Rb2Cu2TeSe [Amm2] by r2SCAN meta-GGA -> density 3.922 g/cm³, mean distance to the nearest neighbour 2.727 Å, lattice constant a 5.104 Å, lattice constant b 5.373 Å, lattice constant c 15.58 Å, mean distance from the Te site to its 2 nearest neighbours 2.446 Å
cubic ordered Nb₃Te₀.₅Se₀.₅ [Pm-3] by DFT (PBEsol) -> density 9.222 g/cm³, mean distance to the nearest neighbour 2.641 Å, lattice constant a 5.162 Å, mean distance from Te to its 12 nearest neighbours 2.891 Å, mean distance from Se to its 12 nearest neighbours 2.881 Å
tetragonal ordered Ba₀.₅Sr₀.₅F₂ [P4/mmm], superlattice period 1 + 1 by r2SCAN meta-GGA -> density 4.641 g/cm³, mean distance to the nearest neighbour 2.563 Å, lattice constant a 4.223 Å, lattice constant c 6.037 Å, mean distance from Sr to its 8 nearest neighbours 2.546 Å, mean distance from Ba to its 8 nearest neighbours 2.647 Å
monoclinic Al₃Ti₆CN₂ [C2/m] by r2SCAN meta-GGA -> density 4.218 g/cm³, mean distance to the nearest neighbour 2.275 Å, lattice constant a 5.200 Å, lattice constant b 9.005 Å, lattice constant c 7.079 Å, β of the conventional cell 104.2 °